Calculated properties

r²SCAN gives Ce3HfO8 (#12) (remark: doubtful) an effective mass of electrons of 6.11 m_0.
PW91 gives AgAlPt3O8 (#160) an effective mass of electrons of 1.11 m_0.
r²SCAN gives ScInGa2O6 (#146) an effective mass of electrons of 0.31 m_0.
SCAN predicts that AlInO3 (#167) has an effective mass of electrons of 0.31 m_0.